According to r²SCAN+rVV10, H5 Ir1 O4 Th3 (P4/mmm) (no spin) has a volume of 11.2 Å³/atom.